formula; symmetry; functional; Fermi-level density of states g(E_F) in the presence of SOC [per eV per atom]
AuZr2O2; I4/mmm; r²SCAN; 0.45
Zn₂Au; Cmcm; r²SCAN; 0.24
Sn₂GaY₂; C2/m; r²SCAN; 0.31
BaAu4SnSb2; P4/mmm; r²SCAN+rVV10; 0.32